When NiAs-type CrSe is calculated with PBEsol (remark: not the ground state), the lowest zone-centre optic mode frequency (negative when imaginary) is 158.0 cm⁻¹.
When TiNiIrAl in F-43m, #216 (8 GPa) is calculated with SevenNet-l3i5 (machine-learned potential), the lowest zone-centre optic mode frequency (negative when imaginary) is 90.83 cm⁻¹.
We ran r2SCAN on NbCoGa$_2$ in P4/mmm, #123 and found that its lowest zone-centre optic mode frequency (negative when imaginary) is 114.1 cm⁻¹.
We ran PBEsol on ordered Mg$_{0.25}$Hg$_{0.25}$Zn$_{0.5}$Te in P-4m2, #115 (keeping the CdHgZn$_2$Te$_4$ lattice) and found that its lowest zone-centre optic mode frequency (negative when imaginary) is 28.06 cm⁻¹.
We ran PET-OMat-S (machine-learned potential) on HfV$_3$Al$_2$C$_2$ in P3m1, #156 and found that its lowest zone-centre optic mode frequency (negative when imaginary) is 81.41 cm⁻¹.
When Hf3NbAl2 in P-3m1 is calculated with PBEsol, the lowest zone-centre optic mode frequency (negative when imaginary) is 58.38 cm⁻¹, the phonon-limited basal-plane resistivity at room temperature is 105.5 μΩ·cm, the ρ$_c$ (phonon-limited, 300 K) is 75.13 μΩ·cm, the electron-phonon coupling strength λ is 0.913 and the electron mean free path (EMFP) at room temperature is 2.191 nm.
When BaCaOTe in P63mc is calculated with SevenNet-0 (machine-learned potential), the lowest zone-centre optic mode frequency (negative when imaginary) is 40.39 cm⁻¹.
When La$_{10}$PN in P2/m, #10 is calculated with PET-OMAD-S (machine-learned potential), the lowest zone-centre optic mode frequency (negative when imaginary) is -49.36 cm⁻¹.
When Pb$_2$TiSe$_2$S$_2$ in Fmm2, #42 (keeping the Cd$_2$TiSe$_2$S$_2$ lattice) is calculated with PBEsol, the lowest zone-centre optic mode frequency (negative when imaginary) is -28.07 cm⁻¹.
We ran PBEsol on ZrV$_4$W in F-43m, #216 and found that its lowest zone-centre optic mode frequency (negative when imaginary) is 148.5 cm⁻¹.
When TiAg$_3$Se$_4$ in P-43m, #215 is calculated with MACE-MPA-0 (machine-learned potential), the lowest zone-centre optic mode frequency (negative when imaginary) is 32.94 cm⁻¹.
When WMoVCrC2 in P4mm is calculated with HSE06, the lowest zone-centre optic mode frequency (negative when imaginary) is 129.6 cm⁻¹.
We ran HSE06 on PtTe in P6$_3$/mmc, #194 and found that its lowest zone-centre optic mode frequency (negative when imaginary) is 36.31 cm⁻¹.
When NbAs in I41md (+1.8% shear strain between [100] and [001]) is calculated with r2SCAN, the lowest zone-centre optic mode frequency (negative when imaginary) is 147.9 cm⁻¹.
When Al$_6$N$_2$P$_3$As in P3m1, #156 is calculated with PBEsol, the lowest zone-centre optic mode frequency (negative when imaginary) is 50.42 cm⁻¹.
When AlB2-type CaSi$_2$ is calculated with LDA, the lowest zone-centre optic mode frequency (negative when imaginary) is -59.02 cm⁻¹.